First-principles data

gas-phase dissociative ionization e⁻ + AlMe3(NH3) → AlMe2(NH3)⁺ + CH3 + 2 e⁻; CCSD(T)//ωB97X-D3(BJ) (remark: not checked against measurements); thermochemical threshold energy at 0 K 8.59 eV
Si3Ge in the P-4m2 structure with 3.12% substitution of Ge by Al (3.8×10²⁰ cm⁻³), atomically ordered alloy, neutral dopants on a regular lattice, r2SCAN cell of the dopant-free crystal, SOC off; r²SCAN (remark: not checked against measurements); Fermi level below the valence band edge (undoped host with as many holes in jellium) 0.187 eV
amorphous SiO2 with 4.1 OH per nm², reaction [C4H12NSi]* + Mo(C6H6)2 → [C4H12NSi]Mo(C6H6)* + C6H6 at a full inhibitor layer of bis(dimethylamino)dimethylsilane (bound by SiMe2(NMe2)2 + H* → SiC4H12N* + C2H7N; 2.1 per nm²), less one molecule per cell,, 1.45 nm² cell; HSE06-D3(BJ)//r2SCAN+rVV10 (remark: not checked against measurements; from a constrained structure, not a true saddle; one patch of a glass that a learned potential made; the reference layer relaxed to a lower form; the slab has a lower form); activation barrier (from the adsorbed state) 2.93 eV
gaseous WMe6, name: hexamethyltungsten; ωB97M-V//ωB97X-D3(BJ) (remark: not checked against measurements); vertical ionization energy 8.79 eV; adiabatic ionization energy (the cation is rearranged) 5.87 eV; vertical electron affinity 1.13 eV; adiabatic electron affinity 1.66 eV; anion vertical detachment energy 1.76 eV
gas-phase dissociative ionization e⁻ + AuMe(PH3) → AuMe⁺ + PH3 + 2 e⁻; r2SCAN-D4//ωB97X-D3(BJ) (remark: not checked against measurements); thermochemical threshold energy at 0 K 10.99 eV
Bi-substituted 3C-SiC (F-43m) at a doping level of 1.8×10²¹ atoms/cm³ (3.7% of Si lattice positions), periodically doped with neutral impurities, r2SCAN cell parameters from before doping, excluding SOC; TASK on r2SCAN geometries (remark: not checked against measurements); shift of the valence band edge on doping (aligned at the host's cores) -0.056 eV; spectral weight kept by the valence band edge 95 %; share of the valence band edge on Bi 2.6 %; shift of the conduction band edge on doping (aligned at the host's cores) -0.086 eV; spectral weight kept by the conduction band edge 97 %; share of the conduction band edge on Bi 6.2 %
HfO2 with the monoclinic P21/c structure, Mg acceptors on 3.12% of the cation sublattice, O-site vacancies (1.56%) providing charge compensation, epitaxial constraint: polar phase (111), biaxial strain +1%, orientation of lowest energy for this phase, 1 SQS, Hf31MgO63; DFT-LDA (remark: not checked against measurements); mean static permittivity (at fixed strain) 18.1; static permittivity normal to the film (at fixed strain, with its long axis at about 55° to the film's normal, its twofold axis at about 55° to the film's normal and the normal within its obtuse angle) 19.5; mean optical permittivity 5.09; lowest principal static permittivity (at fixed strain) 15.8; middle principal static permittivity (at fixed strain) 18.6; highest principal static permittivity (at fixed strain) 19.9
clean TiN(100) surface, reaction MoOCl4 → MoOCl3* + Cl* at a full inhibitor layer of acetylacetone (enol) (bound by Hacac → C5H7O2* + ½ H2; 3.4 per nm²), less one molecule per cell,, 1.78 nm² periodic slab, gas held at 10 Pa; transition-state theory on r2SCAN+rVV10 (remark: not checked against measurements; from a constrained structure, not a true saddle; its electronic state is in doubt; with estimated vibrations); log10 of the reverse rate constant in s⁻¹ (400 °C) 12.6; log10 of the forward rate per site in s⁻¹, ignoring the reverse reaction (400 °C) 4.1
bare Au(111), ordered monolayer of the phosphonic acid C18H39O3P (R-PO(OH)2 → RPO3H* + ½ H2, R = octadecyl), 3.43 molecules per nm², 1 per cell; rev-vdW-DF2 (remark: this kind of calculation missed its lab check; such tilts were far too large; without the herringbone reconstruction); tilt of the tails from the surface normal 52 degrees
SiMe3(OH) adsorbed on bare anatase TiO2(101), adsorbed without dissociation, 0.86/nm²; HSE06-D3//r2SCAN+rVV10 (remark: not checked against measurements); adsorption energy (negative if bound) -1.42 eV
amorphous InGaZnO4 (cooled at 3 K/ps), In atom (with a share of the trapped electrons; neighbours O at 2.13, 2.21, 2.24, 2.27 and 2.47 Å; nearest metal In at 2.84 Å; 5.51 Å from the defect) at an O vacancy holding one H (charge -1; as H on metal; the missing O was bonded to 1 In, 1 Ga and 2 Zn; nearest metals Zn at 1.6 Å, Zn at 1.9 Å, Ga at 2.2 Å, In at 2.6 Å and Ga at 3.0 Å); r2SCAN ΔSCF (remark: not checked against measurements; a learned potential made the glass; metals trap two of the electrons, and in HSE06 such forms are almost never as stable as charge +1; without the cell's charged background, about 0.2 eV higher per unit of positive charge); core-level In 3d binding-energy shift (relative to its element's mean in the defect-free film) -0.57 eV
polar orthorhombic (Pca21) HfO2 with Ca on 3.12% of the cation sites and compensating vacancies on 1.56% of the O sites, (001) film at -3% biaxial strain, one quasi-random Hf31CaO63 cell; r²SCAN (remark: not checked against measurements); computed band gap (counting any defect levels) 4.16 eV
hafnium substituting for gallium at the 180-degree domain wall on (21-30) in wurtzite GaN, IDB* structure, kink-kink separation 2.5 cells, kink-mediated wall motion using the existing kinks, defect charge state q = +1, areal density 1/(87 Å²) on the wall; LDA on r2SCAN+rVV10 geometries (remark: not checked against measurements; uncorrected for its images' field, which can attract the wall); barrier for the wall to step through the defect (easier direction) 0.800 eV; barrier for the wall to step through the defect (harder direction) 0.805 eV; highest overall climb for the wall to pass the defect (easier direction) 1.287 eV; highest overall climb for the wall to pass the defect (harder direction) 1.311 eV
alpha-AlF3 (R-3c), B_{Al} center; HSE; emission width at 300 K (electron capture at charge +1) 1.04 eV
4H-SiC, Ti_{i} center, 4H polytype, charge 0, spin 1, about Cs symmetry, nucleus: Si with 4 C at 1.86 to 1.98 Å and 1 Ti at 2.45 Å, 2.45 Å from the atom with the most spin, mean of 2 alike; DD-PBE0 on HSE06 geometries (remark: the ground state is unsure; the isotropic part lacks core polarization); isotropic ²⁹Si hyperfine coupling a 11.1 MHz; axial ²⁹Si hyperfine coupling b (A∥ = a + 2b) 0.82 MHz
hydroxylated monoclinic HfO2(-111), with 2.3 terminal OH and 2.3 bridging OH per nm², surface O atom (bonded to Hf, and to Hf of the adsorbate; 0.1 Å above the adsorbate-free surface's top heavy atom) beside the adsorbed product of the step O-H* + O-HfCl3* → (O)2HfCl2* + HCl (earlier: HfCl4 binds at O-H and loses Cl as HCl), coverage 0.76 per nm²; r2SCAN+rVV10 (remark: the product may have lower forms); bond length O-Hf 2.05 Å; bond length O-Hf (to the adsorbate) 1.87 Å
Rh(CH3C(O)CHC(CH2)O)(acac) adsorbed on Rh(211), acac: acetylacetonate; rev-vdW-DF2; shortest bond from adsorbate Rh to surface Rh 2.57 Å; shortest bond from adsorbate C to surface Rh 2.11 Å; shortest bond from adsorbate O to surface Rh 2.00 Å; longest C-C bond length within the adsorbate 1.51 Å; longest Rh-O bond length within the adsorbate 2.22 Å; longest C-O bond length within the adsorbate 1.32 Å
elementary step SiH2F2* + * → SiH2F* + F* on C54-TiSi2(111) with Si termination; r2SCAN+rVV10//rev-vdW-DF2 (remark: the same calculation in rev-vdW-DF2 missed its lab check); activation barrier from the adsorbed reactant 0.80 eV; energy of the transition state relative to the gas-phase reactant 0.34 eV
Al(CH3)2* fragmentation step giving Al(CH3)* + CH3* on an Ru(10-15) slab; rev-vdW-DF2 (remark: this method missed its lab check); activation barrier from the adsorbed reactant 0.02 eV
the gas-phase ligand exchange Ni(CH2CHCH2)Cp + Al(CH3)3 → Ni(CH2CHCH2)(CH3) + Al(CH3)2Cp; ωB97X-D3(BJ); reaction entropy at 298 K and 1 bar 25.2 J/(mol K); zero-point contribution to the reaction enthalpy -0.9 kJ/mol
HNEtMe adsorbed on bare W(110), adsorbed without dissociation, 0.88/nm²; r2SCAN+rVV10; shortest bond from adsorbate N to surface W 2.32 Å; largest change in C-N bond length on adsorption 0.037 Å; largest change in C-H bond length on adsorption -0.010 Å
gaseous MoO2Cl2(py), name: dichlorodioxo(pyridine)molybdenum; ωB97M-V//ωB97X-D3(BJ) (remark: not checked against measurements); vertical ionization energy 10.41 eV; adiabatic ionization energy (the cation is rearranged) 9.16 eV; vertical electron affinity 1.75 eV; adiabatic electron affinity 2.32 eV; anion vertical detachment energy 2.71 eV
pair of neutral Tc and Sb atoms in vacuum, lowest-energy electronic solution found, head-on encounter, energy as E_CM; scalar-relativistic r2SCAN (remark: not checked against measurements); distance of closest approach (at 300 eV) 0.957 Å; distance of closest approach (at 1000 eV) 0.706 Å; distance of closest approach (at 3000 eV) 0.507 Å
gaseous SiH3(NCO), name: (isocyanato)silane; PBE0-D3(BJ)//ωB97X-D3(BJ) (remark: not checked against measurements); vertical ionization energy 10.91 eV; adiabatic ionization energy 10.66 eV